DFT results

compound & method & reactant B-Cl distance to the leaving group [angstrom] & total Mayer-Wiberg bond order to the leaving ligand & relaxed force constant of the dissociating bond [N/m] & Bader charge of the leaving ligand in the reactant [e] & vertical bond dissociation energy, electronic energy only [kJ mol⁻¹] \\
\hline
gas-phase reaction BCl3 → BCl2 + Cl & PBE0-D3(BJ) & 1.737 & 1.21 & 364 & -0.69 & 499 \\